{"formula": "rhombohedral ordered Si2.5Sn0.5C2", "sg": "#160", "case": "under 1.5 GPa", "xc": "GFN1-xTB (tight binding)", "cell volume per atom [Å³ per atom]": 13.0}
{"formula": "orthorhombic ordered MgS0.25Se0.25Te0.5", "sg": "#38", "xc": "PET-OMAD-S (machine-learned potential)", "E_form [eV/atom]": -1.04}
{"formula": "monoclinic Al3P2As", "sg": "#9", "xc": "GGA-PBEsol", "bulk modulus B0 [GPa]": 82}
{"formula": "tetragonal Cr2CN", "sg": "#123", "xc": "SevenNet-l3i5 (machine-learned potential)", "remark": "not the ground state", "C44 [GPa]": 31.35}